DFT results

* Nb (niobium) (space group Im-3m, cubic), Nb-site Ta impurity at the screw dislocation (b = 1/2⟨111⟩), Burgers vector 1/2⟨111⟩, line along ⟨111⟩, one defect per 8.5 Å of line: DFT (PBEsol) shortest bond length of Ta at the dislocation core 2.77 Å, Löwdin Q(Ta), core site 0.09 e, distance from the dislocation core center to the most stable site 6.0 Å, ΔV/V (Voronoi) of its most favorable site in the clean core 0.3 %